First-principles data

[RPBE] NbPd6Al (P4/mmm): RPBE adsorption energy difference E_ads(H) − E_ads(S) = 1.60 eV
[an optimally tuned hybrid with spin-orbit coupling] AgCuSiTe4Zn (I-4, tetragonal): computed band gap Eg = 1.7 eV
[DFT-r2SCAN] thorium titanate (ThTi2O6) (C2/c, monoclinic), (111) facet: ionisation energy = 7.1 eV
[DFT-r2SCAN] intermetallic MgAg3In3 (Ia-3d, cubic): volume per atom = 21 A^3/atom
[r2SCAN+rVV10] aluminium selenide (Al2Se3) (P-3m1, trigonal): shear modulus = 22 GPa, modulus of elasticity = 56 GPa
[DFT-r2SCAN] intermetallic Lu3Th (P6_3/mmc, hexagonal): volume per atom = 30 A^3/atom
[r2SCAN+rVV10] Bi4Se3Te3 (Cm, monoclinic): net spin moment = 0.0 μB/atom
[r2SCAN+rVV10] ZnZrCl6 (zinc zirconium chloride) (P-31c, trigonal): density ρ = 3.09 g/cm³, decomposition energy ΔEd (compound minus competing phases) = 8 meV/atom, cohesive energy Ec = 3.82 eV/atom
[DFT-r2SCAN] BN3Zr4 (Pm-3m, cubic): shear modulus = 160 GPa, modulus of elasticity = 390 GPa
[DFT-r2SCAN] Cu8Ge4Mg4STe15(210) surface (Cm, monoclinic) (remark: may be polar): E_surf = 0.4 J/m2
[DFT-r2SCAN] Ba2ThS4 (barium thorium sulfide) (Cc, monoclinic), no spin: volume per atom = 27 A^3/atom
[DFT-r2SCAN] As2Na2OTi2 (I4/mmm, tetragonal): density ρ = 4.06 g/cm³, decomposition energy ΔEd (compound minus competing phases) = -37 meV/atom, cohesive energy Ec = 4.31 eV/atom
[r2SCAN+rVV10] In5Sn6 (C2/m): density ρ = 7.11 g/cm³, decomposition energy ΔEd (compound minus competing phases) = 67 meV/atom, cohesive energy Ec = 3.03 eV/atom, N(EF) = 0.40 per eV per atom
[DFT-r2SCAN] Cu2AgSn (Fm-3m): net spin moment = 0.0 μB/atom
[DFT-r2SCAN] intermetallic BaAgIn3 (I4mm, tetragonal): density ρ = 6.93 g/cm³, decomposition energy ΔEd (compound minus competing phases) = -17 meV/atom, cohesive energy Ec = 2.89 eV/atom, N(EF) = 0.40 per eV per atom
[DFT-r2SCAN] scheelite-type sodium neodymium tungstate (I-4, tetragonal), neutral vacant W site (VW) (remark: 4f moments left out): change in total cell magnetization due to one vacancy = 2 Bohr magnetons
[DFT-HSE06] MnAl15W8O48 (manganese aluminum tungsten oxide) (C2, monoclinic): enthalpy of formation = -2.6 eV/atom
[DFT-r2SCAN] intermetallic CsAgSn3 (I4mm, tetragonal): computed band gap Eg = 0.0 eV
[DFT-r2SCAN] ZrCu4Si2 (zirconium copper silicide) (P4_2/mnm, tetragonal): density ρ = 7.10 g/cm³, decomposition energy ΔEd (compound minus competing phases) = -24 meV/atom, cohesive energy Ec = 4.76 eV/atom, N(EF) = 0.33 per eV per atom
[DFT-r2SCAN] La4As3 (lanthanum arsenide) (I-43d, cubic), (111) facet: E_surf = 1.0 J/m2
[DFT (LDA)] lithium zirconium nitride (Li2ZrN2) (P-3m1, trigonal): density ρ = 4.58 g/cm³, decomposition energy ΔEd (compound minus competing phases) = -120 meV/atom
[DFT-r2SCAN] intermetallic Ta2MoIr(211) surface (P4_2/mmc, tetragonal): E_surf = 2.9 J/m2
[r2SCAN+rVV10] B6CLi (Amm2, orthorhombic): enthalpy of formation = -0.3 eV/atom
[r2SCAN+rVV10] GeSe36W17 (P-6m2, hexagonal): shear modulus = 36 GPa, modulus of elasticity = 87 GPa